Relaxed structures from a DFT study of interstitial N at the threading edge (a-type) dislocation in AlN (P63mc)

They can include metastable forms and reference structures, such as a clean host or a free molecule. Learned potentials proposed many of the starting structures, and made any amorphous part.

The defect in the perfect supercell (Al336N337, charge -1), relaxed in r2SCAN:
673
Lattice="17.088 -18.8346 0 20.1949 18.8346 0 0 0 9.9566" pbc="T T T"
N 16.926 -17.83 1.729
N 17.69 -16.507 1.728
N 15.523 -14.311 1.878
N 21.758 -14.349 1.881
N 18.715 -14.196 1.88
N 10.871 -11.658 1.884
N 23.307 -11.656 1.884
N 13.968 -11.64 1.88
N 17.086 -11.626 1.884
N 20.227 -11.605 1.878
N 9.322 -8.971 1.884
N 12.424 -8.961 1.884
N 15.53 -8.954 1.884
N 18.645 -8.951 1.885
N 24.857 -8.967 1.885
N 21.761 -8.947 1.883
N 7.774 -6.286 1.884
N 10.877 -6.277 1.884
N 13.981 -6.272 1.885
N 17.089 -6.269 1.885
N 20.198 -6.269 1.886
N 23.306 -6.27 1.885
N 26.407 -6.278 1.886
N 29.51 -6.285 1.886
N 6.231 -3.604 1.881
N 9.331 -3.591 1.883
N 12.433 -3.585 1.885
N 15.537 -3.583 1.886
N 18.643 -3.582 1.886
N 21.749 -3.582 1.886
N 24.854 -3.584 1.886
N 27.955 -3.59 1.885
N 31.055 -3.599 1.885
N 1.644 -0.985 1.875
N 35.632 -1.038 1.88
N 4.706 -0.923 1.875
N 7.79 -0.903 1.881
N 10.886 -0.897 1.884
N 13.987 -0.894 1.885
N 17.091 -0.893 1.886
N 20.195 -0.893 1.887
N 23.299 -0.894 1.886
N 26.402 -0.895 1.886
N 29.499 -0.899 1.884
N 32.592 -0.912 1.884
N 3.228 1.759 1.875
N 6.26 1.789 1.878
N 9.341 1.794 1.882
N 12.437 1.795 1.885
N 15.539 1.796 1.886
N 18.643 1.797 1.887
N 21.747 1.797 1.887
N 24.85 1.796 1.886
N 27.951 1.795 1.885
N 31.044 1.795 1.88
N 34.135 1.783 1.878
N 7.774 4.485 1.883
N 10.878 4.484 1.885
N 13.983 4.485 1.886
N 17.089 4.486 1.886
N 20.195 4.486 1.886
N 23.3 4.486 1.886
N 26.405 4.485 1.885
N 29.511 4.486 1.884
N 32.619 4.486 1.884
N 9.322 7.175 1.885
N 12.427 7.172 1.885
N 15.534 7.173 1.886
N 18.641 7.175 1.886
N 21.748 7.175 1.885
N 24.854 7.174 1.885
N 27.961 7.173 1.885
N 10.872 9.863 1.885
N 13.977 9.857 1.885
N 17.087 9.861 1.885
N 20.195 9.863 1.885
N 23.303 9.862 1.884
N 26.412 9.859 1.884
N 15.522 12.534 1.883
N 18.64 12.549 1.884
N 24.865 12.54 1.882
N 21.751 12.55 1.882
N 17.056 15.191 1.878
N 20.198 15.238 1.881
N 23.329 15.209 1.878
Al 20.176 -15.272 2.443
Al 1.59 0.875 2.414
Al 20.206 17.069 2.443
Al 13.99 -15.253 2.465
Al 17.146 -15.022 2.515
Al 12.428 -12.556 2.471
Al 21.747 -12.559 2.467
Al 15.524 -12.523 2.466
Al 18.677 -12.47 2.478
Al 10.875 -9.866 2.474
Al 13.978 -9.854 2.473
Al 23.302 -9.865 2.473
Al 26.407 -9.868 2.474
Al 17.086 -9.845 2.474
Al 20.209 -9.836 2.475
Al 9.325 -7.178 2.474
Al 12.429 -7.171 2.474
Al 15.534 -7.166 2.475
Al 18.643 -7.164 2.475
Al 21.753 -7.164 2.475
Al 24.854 -7.175 2.475
Al 27.958 -7.179 2.475
Al 4.676 -4.502 2.471
Al 7.778 -4.492 2.473
Al 10.88 -4.485 2.474
Al 13.984 -4.481 2.475
Al 17.089 -4.479 2.476
Al 20.196 -4.479 2.476
Al 23.302 -4.48 2.476
Al 26.405 -4.486 2.475
Al 29.507 -4.491 2.475
Al 34.118 -1.868 2.478
Al 3.157 -1.83 2.469
Al 6.24 -1.808 2.47
Al 9.333 -1.797 2.473
Al 12.434 -1.793 2.475
Al 15.537 -1.791 2.476
Al 18.642 -1.79 2.476
Al 21.748 -1.79 2.476
Al 24.852 -1.792 2.476
Al 27.953 -1.796 2.475
Al 31.049 -1.803 2.474
Al 35.563 0.733 2.515
Al 4.717 0.872 2.47
Al 7.79 0.892 2.471
Al 10.884 0.897 2.474
Al 13.985 0.899 2.475
Al 17.09 0.9 2.476
Al 20.195 0.9 2.476
Al 23.3 0.899 2.476
Al 26.403 0.898 2.475
Al 29.502 0.895 2.474
Al 32.587 0.889 2.466
Al 6.213 3.58 2.466
Al 9.322 3.586 2.472
Al 12.429 3.588 2.474
Al 15.535 3.589 2.475
Al 18.642 3.59 2.476
Al 21.748 3.59 2.476
Al 24.854 3.589 2.475
Al 27.96 3.588 2.474
Al 31.068 3.587 2.471
Al 7.766 6.275 2.472
Al 10.872 6.276 2.474
Al 13.98 6.278 2.475
Al 17.088 6.28 2.475
Al 20.195 6.281 2.475
Al 23.301 6.28 2.475
Al 26.408 6.279 2.474
Al 29.516 6.278 2.474
Al 12.424 8.964 2.475
Al 15.534 8.968 2.475
Al 18.642 8.97 2.474
Al 21.749 8.971 2.474
Al 24.856 8.969 2.474
Al 27.964 8.966 2.474
Al 13.973 11.649 2.475
Al 17.087 11.658 2.473
Al 20.196 11.662 2.472
Al 23.304 11.66 2.472
Al 26.415 11.653 2.473
Al 15.515 14.323 2.475
Al 18.642 14.352 2.467
Al 21.754 14.354 2.466
N 1.556 0.895 4.336
N 13.972 -15.242 4.363
N 17.076 -15.206 4.387
N 20.191 -15.246 4.353
N 12.425 -12.552 4.372
N 21.748 -12.553 4.37
N 15.529 -12.537 4.367
N 18.646 -12.525 4.378
N 10.875 -9.864 4.373
N 13.98 -9.856 4.373
N 23.302 -9.863 4.374
N 26.407 -9.867 4.374
N 17.088 -9.849 4.374
N 20.2 -9.849 4.375
N 9.325 -7.177 4.374
N 12.43 -7.171 4.374
N 15.536 -7.166 4.375
N 18.643 -7.165 4.375
N 21.75 -7.166 4.375
N 24.854 -7.174 4.375
N 27.958 -7.178 4.375
N 4.672 -4.494 4.372
N 7.778 -4.491 4.373
N 10.881 -4.485 4.374
N 13.985 -4.48 4.375
N 17.09 -4.478 4.375
N 20.196 -4.478 4.376
N 23.301 -4.48 4.376
N 26.404 -4.486 4.375
N 29.507 -4.49 4.375
N 3.129 -1.808 4.371
N 6.232 -1.804 4.37
N 9.333 -1.797 4.373
N 12.435 -1.793 4.374
N 15.538 -1.79 4.375
N 18.643 -1.79 4.376
N 21.747 -1.79 4.376
N 24.851 -1.792 4.376
N 27.953 -1.796 4.375
N 31.053 -1.801 4.374
N 34.15 -1.814 4.378
N 4.684 0.884 4.372
N 7.782 0.892 4.372
N 10.883 0.896 4.374
N 13.986 0.899 4.375
N 17.09 0.9 4.376
N 20.195 0.9 4.376
N 23.299 0.899 4.376
N 26.402 0.897 4.375
N 29.504 0.895 4.373
N 32.601 0.891 4.367
N 35.687 0.886 4.387
N 6.217 3.585 4.368
N 9.324 3.587 4.373
N 12.43 3.588 4.375
N 15.536 3.589 4.375
N 18.642 3.59 4.376
N 21.747 3.589 4.376
N 24.853 3.589 4.375
N 27.958 3.588 4.374
N 31.062 3.587 4.372
N 7.768 6.278 4.373
N 10.874 6.277 4.374
N 13.981 6.278 4.375
N 17.088 6.279 4.375
N 20.195 6.279 4.375
N 23.301 6.279 4.375
N 26.407 6.278 4.375
N 29.514 6.279 4.374
N 12.425 8.966 4.375
N 15.533 8.967 4.375
N 18.641 8.969 4.374
N 21.748 8.969 4.374
N 24.856 8.968 4.374
N 27.964 8.967 4.374
N 13.975 11.653 4.375
N 17.086 11.657 4.373
N 20.195 11.658 4.372
N 23.304 11.657 4.372
N 26.414 11.654 4.373
N 15.522 14.338 4.375
N 18.638 14.348 4.37
N 21.752 14.348 4.368
N 20.192 17.043 4.353
Al 17.087 -17.041 4.908
Al 21.741 -14.357 4.949
Al 1.559 -0.895 4.927
Al 3.108 1.788 4.928
Al 20.197 15.256 4.949
Al 15.518 -14.335 4.963
Al 18.654 -14.335 4.958
Al 10.874 -11.659 4.963
Al 13.978 -11.652 4.963
Al 23.299 -11.662 4.961
Al 17.087 -11.649 4.963
Al 20.201 -11.648 4.967
Al 9.322 -8.97 4.963
Al 12.427 -8.965 4.964
Al 15.534 -8.962 4.964
Al 18.643 -8.962 4.964
Al 21.752 -8.963 4.965
Al 24.854 -8.97 4.964
Al 7.771 -6.281 4.963
Al 10.876 -6.277 4.964
Al 13.982 -6.274 4.964
Al 17.089 -6.273 4.965
Al 20.196 -6.273 4.965
Al 23.303 -6.275 4.965
Al 26.407 -6.279 4.965
Al 29.512 -6.282 4.965
Al 6.221 -3.592 4.961
Al 9.325 -3.589 4.963
Al 12.431 -3.586 4.964
Al 15.536 -3.584 4.965
Al 18.642 -3.584 4.965
Al 21.749 -3.584 4.965
Al 24.854 -3.586 4.965
Al 27.958 -3.589 4.965
Al 31.063 -3.592 4.964
Al 4.672 -0.904 4.959
Al 7.775 -0.9 4.961
Al 10.879 -0.897 4.963
Al 13.984 -0.895 4.965
Al 17.09 -0.894 4.965
Al 20.195 -0.894 4.965
Al 23.3 -0.894 4.965
Al 26.405 -0.896 4.965
Al 29.509 -0.899 4.964
Al 32.612 -0.901 4.963
Al 35.722 -0.916 4.958
Al 6.22 1.79 4.96
Al 9.325 1.793 4.963
Al 12.431 1.795 4.964
Al 15.536 1.796 4.965
Al 18.642 1.797 4.965
Al 21.748 1.797 4.965
Al 24.853 1.796 4.965
Al 27.957 1.794 4.964
Al 31.06 1.793 4.963
Al 34.153 1.8 4.963
Al 7.764 4.481 4.96
Al 10.873 4.483 4.963
Al 13.981 4.485 4.964
Al 17.088 4.487 4.965
Al 20.195 4.487 4.965
Al 23.301 4.487 4.965
Al 26.408 4.486 4.964
Al 29.514 4.484 4.963
Al 32.62 4.486 4.958
Al 9.318 7.172 4.963
Al 12.425 7.173 4.964
Al 15.534 7.176 4.965
Al 18.641 7.177 4.964
Al 21.748 7.178 4.964
Al 24.855 7.176 4.964
Al 27.963 7.175 4.964
Al 10.871 9.863 4.964
Al 13.978 9.862 4.965
Al 17.088 9.867 4.963
Al 20.195 9.869 4.963
Al 23.302 9.868 4.963
Al 26.41 9.864 4.963
Al 15.53 12.55 4.965
Al 18.642 12.56 4.96
Al 21.749 12.561 4.96
Al 24.859 12.553 4.962
Al 17.081 15.235 4.967
Al 23.309 15.243 4.96
N 17.087 -17.041 6.813
N 15.514 -14.336 6.85
N 18.648 -14.341 6.848
N 1.557 -0.906 6.831
N 35.724 -0.908 6.848
N 3.116 1.794 6.831
N 34.153 1.804 6.85
N 21.748 -14.351 6.854
N 10.871 -11.657 6.862
N 13.976 -11.651 6.862
N 17.084 -11.651 6.861
N 20.199 -11.65 6.863
N 23.302 -11.659 6.861
N 9.321 -8.969 6.863
N 12.426 -8.964 6.863
N 15.534 -8.962 6.863
N 18.642 -8.961 6.863
N 21.751 -8.962 6.864
N 24.855 -8.968 6.864
N 7.771 -6.282 6.862
N 10.876 -6.277 6.863
N 13.982 -6.274 6.864
N 17.089 -6.272 6.864
N 20.196 -6.273 6.864
N 23.303 -6.274 6.864
N 26.407 -6.278 6.864
N 29.512 -6.281 6.864
N 6.221 -3.593 6.86
N 9.326 -3.589 6.862
N 12.431 -3.586 6.864
N 15.537 -3.584 6.864
N 18.643 -3.583 6.865
N 21.749 -3.584 6.865
N 24.854 -3.586 6.865
N 27.958 -3.589 6.864
N 31.063 -3.591 6.863
N 4.671 -0.903 6.855
N 7.776 -0.899 6.86
N 10.881 -0.897 6.863
N 13.985 -0.895 6.864
N 17.09 -0.894 6.865
N 20.195 -0.893 6.865
N 23.3 -0.894 6.865
N 26.404 -0.896 6.864
N 29.508 -0.898 6.863
N 32.613 -0.898 6.861
N 6.224 1.793 6.857
N 9.328 1.794 6.862
N 12.432 1.795 6.864
N 15.537 1.796 6.864
N 18.642 1.797 6.865
N 21.747 1.796 6.865
N 24.852 1.796 6.864
N 27.955 1.795 6.863
N 31.058 1.794 6.862
N 7.769 4.484 6.86
N 10.876 4.484 6.863
N 13.982 4.485 6.864
N 17.089 4.486 6.865
N 20.195 4.486 6.865
N 23.3 4.486 6.864
N 26.406 4.485 6.864
N 29.51 4.485 6.862
N 32.613 4.489 6.859
N 9.321 7.174 6.863
N 12.427 7.173 6.864
N 15.534 7.175 6.864
N 18.641 7.176 6.864
N 21.748 7.176 6.864
N 24.854 7.175 6.864
N 27.961 7.175 6.863
N 10.872 9.864 6.864
N 13.979 9.862 6.864
N 17.087 9.864 6.863
N 20.194 9.865 6.863
N 23.302 9.865 6.863
N 26.41 9.863 6.863
N 15.53 12.55 6.864
N 18.64 12.555 6.861
N 21.749 12.555 6.86
N 24.859 12.551 6.861
N 17.082 15.239 6.863
N 20.195 15.248 6.854
N 23.307 15.238 6.857
Al 20.188 -15.256 7.448
Al 17.081 -15.247 7.418
Al 21.745 -12.562 7.45
Al 4.663 -4.485 7.449
Al 3.107 -1.792 7.439
Al 6.218 -1.796 7.449
Al 1.557 0.894 7.422
Al 4.659 0.896 7.439
Al 7.769 0.895 7.449
Al 35.725 0.902 7.418
Al 6.209 3.584 7.448
Al 18.644 14.355 7.45
Al 21.748 14.356 7.448
Al 20.199 17.05 7.447
Al 13.977 -15.245 7.452
Al 12.427 -12.556 7.451
Al 15.533 -12.554 7.452
Al 18.641 -12.557 7.451
Al 10.875 -9.865 7.452
Al 13.981 -9.862 7.452
Al 17.089 -9.863 7.452
Al 20.196 -9.863 7.453
Al 23.3 -9.868 7.452
Al 26.406 -9.868 7.453
Al 9.323 -7.176 7.452
Al 12.429 -7.173 7.453
Al 15.536 -7.172 7.453
Al 18.642 -7.172 7.454
Al 21.749 -7.172 7.454
Al 24.854 -7.176 7.454
Al 27.96 -7.177 7.454
Al 7.771 -4.486 7.451
Al 10.877 -4.484 7.452
Al 13.983 -4.482 7.453
Al 17.089 -4.481 7.454
Al 20.195 -4.481 7.454
Al 23.301 -4.483 7.454
Al 26.406 -4.485 7.454
Al 29.513 -4.486 7.453
Al 9.325 -1.794 7.451
Al 12.431 -1.792 7.453
Al 15.536 -1.791 7.454
Al 18.642 -1.791 7.454
Al 21.748 -1.791 7.455
Al 24.853 -1.793 7.454
Al 27.959 -1.795 7.453
Al 31.066 -1.795 7.452
Al 34.175 -1.794 7.451
Al 10.877 0.897 7.452
Al 13.983 0.899 7.454
Al 17.089 0.9 7.454
Al 20.195 0.9 7.455
Al 23.3 0.899 7.454
Al 26.406 0.898 7.454
Al 29.511 0.896 7.452
Al 32.618 0.897 7.452
Al 9.318 3.586 7.451
Al 12.427 3.588 7.453
Al 15.535 3.59 7.454
Al 18.642 3.59 7.454
Al 21.748 3.59 7.454
Al 24.854 3.589 7.454
Al 27.961 3.588 7.453
Al 31.067 3.588 7.451
Al 7.764 6.275 7.451
Al 10.872 6.277 7.452
Al 13.98 6.279 7.453
Al 17.088 6.28 7.454
Al 20.195 6.281 7.454
Al 23.301 6.281 7.453
Al 26.408 6.279 7.453
Al 29.516 6.278 7.452
Al 12.425 8.967 7.453
Al 15.534 8.97 7.453
Al 18.642 8.972 7.453
Al 21.748 8.972 7.452
Al 24.855 8.97 7.452
Al 27.963 8.968 7.452
Al 13.978 11.657 7.453
Al 17.089 11.661 7.452
Al 20.195 11.664 7.451
Al 23.302 11.662 7.451
Al 26.411 11.658 7.452
Al 15.531 14.347 7.452
N 20.189 -15.25 9.349
N 17.066 -15.229 9.286
N 21.749 -12.556 9.349
N 18.641 -12.546 9.342
N 20.197 -9.855 9.349
N 4.67 -4.493 9.347
N 7.777 -4.49 9.35
N 3.122 -1.805 9.333
N 6.229 -1.802 9.346
N 34.166 -1.799 9.342
N 1.589 0.876 9.299
N 4.678 0.89 9.333
N 7.78 0.893 9.347
N 35.702 0.906 9.286
N 6.215 3.586 9.347
N 15.525 14.343 9.349
N 18.641 14.349 9.349
N 21.75 14.35 9.347
N 20.194 17.047 9.349
N 13.971 -15.242 9.353
N 12.424 -12.553 9.351
N 15.53 -12.543 9.35
N 10.875 -9.865 9.352
N 13.98 -9.857 9.351
N 17.089 -9.854 9.351
N 23.302 -9.865 9.352
N 26.407 -9.867 9.352
N 9.325 -7.177 9.352
N 12.43 -7.172 9.352
N 15.536 -7.168 9.352
N 18.643 -7.167 9.353
N 21.75 -7.168 9.352
N 24.854 -7.175 9.353
N 27.958 -7.178 9.353
N 10.88 -4.485 9.352
N 13.985 -4.481 9.353
N 17.09 -4.479 9.353
N 20.196 -4.479 9.354
N 23.301 -4.481 9.353
N 26.404 -4.486 9.353
N 29.508 -4.489 9.353
N 9.331 -1.797 9.35
N 12.434 -1.793 9.352
N 15.538 -1.791 9.353
N 18.643 -1.79 9.354
N 21.747 -1.79 9.354
N 24.852 -1.792 9.354
N 27.955 -1.796 9.353
N 31.058 -1.799 9.351
N 10.882 0.897 9.351
N 13.986 0.899 9.353
N 17.09 0.9 9.354
N 20.195 0.9 9.354
N 23.299 0.899 9.354
N 26.403 0.897 9.353
N 29.506 0.895 9.351
N 32.608 0.894 9.351
N 9.323 3.587 9.351
N 12.43 3.588 9.353
N 15.536 3.589 9.354
N 18.642 3.59 9.354
N 21.747 3.589 9.354
N 24.853 3.589 9.353
N 27.958 3.588 9.352
N 31.063 3.589 9.351
N 7.767 6.278 9.35
N 10.874 6.277 9.352
N 13.981 6.278 9.353
N 17.088 6.279 9.353
N 20.195 6.279 9.353
N 23.301 6.279 9.353
N 26.407 6.279 9.353
N 29.514 6.279 9.352
N 12.425 8.966 9.353
N 15.534 8.968 9.353
N 18.641 8.969 9.352
N 21.748 8.969 9.352
N 24.855 8.968 9.352
N 27.964 8.967 9.352
N 13.976 11.654 9.352
N 17.087 11.658 9.352
N 20.195 11.659 9.35
N 23.303 11.658 9.351
N 26.414 11.655 9.351
Al 15.545 -14.354 9.923
Al 18.619 -14.366 9.947
Al 21.739 -14.357 9.942
Al 10.874 -11.659 9.941
Al 13.98 -11.655 9.937
Al 17.092 -11.657 9.937
Al 20.194 -11.657 9.936
Al 23.298 -11.663 9.941
Al 9.322 -8.97 9.941
Al 12.428 -8.966 9.941
Al 15.535 -8.965 9.94
Al 18.643 -8.964 9.941
Al 21.75 -8.965 9.941
Al 24.854 -8.971 9.942
Al 7.77 -6.281 9.94
Al 10.876 -6.277 9.941
Al 13.982 -6.275 9.942
Al 17.089 -6.274 9.942
Al 20.196 -6.274 9.942
Al 23.302 -6.276 9.942
Al 26.407 -6.28 9.943
Al 29.513 -6.281 9.942
Al 6.219 -3.591 9.938
Al 9.325 -3.589 9.94
Al 12.43 -3.586 9.942
Al 15.536 -3.585 9.943
Al 18.643 -3.584 9.943
Al 21.749 -3.585 9.943
Al 24.854 -3.586 9.943
Al 27.959 -3.589 9.942
Al 31.065 -3.592 9.941
Al 1.563 -0.892 9.947
Al 4.666 -0.9 9.931
Al 7.773 -0.899 9.938
Al 10.879 -0.897 9.941
Al 13.984 -0.895 9.942
Al 17.089 -0.894 9.943
Al 20.195 -0.894 9.943
Al 23.301 -0.895 9.943
Al 26.406 -0.896 9.942
Al 29.511 -0.898 9.94
Al 32.621 -0.902 9.937
Al 35.731 -0.871 9.947
Al 3.107 1.782 9.947
Al 6.217 1.788 9.936
Al 9.324 1.792 9.939
Al 12.43 1.795 9.942
Al 15.536 1.796 9.943
Al 18.642 1.797 9.943
Al 21.748 1.797 9.943
Al 24.853 1.796 9.943
Al 27.958 1.794 9.941
Al 31.064 1.793 9.937
Al 34.184 1.786 9.923
Al 7.763 4.481 9.94
Al 10.872 4.483 9.941
Al 13.981 4.485 9.943
Al 17.088 4.487 9.943
Al 20.195 4.487 9.943
Al 23.301 4.487 9.943
Al 26.408 4.486 9.942
Al 29.515 4.484 9.941
Al 32.622 4.484 9.941
Al 9.317 7.172 9.941
Al 12.425 7.173 9.942
Al 15.534 7.176 9.943
Al 18.641 7.178 9.943
Al 21.748 7.178 9.942
Al 24.855 7.176 9.942
Al 27.963 7.175 9.942
Al 10.871 9.863 9.942
Al 13.979 9.863 9.942
Al 17.088 9.867 9.942
Al 20.195 9.869 9.941
Al 23.302 9.868 9.941
Al 26.41 9.864 9.941
Al 15.531 12.553 9.94
Al 18.642 12.561 9.941
Al 21.749 12.562 9.94
Al 24.859 12.554 9.939
Al 17.085 15.247 9.936
Al 23.308 15.248 9.936
Al 20.196 15.258 9.942
Al 17.122 -17.061 9.953
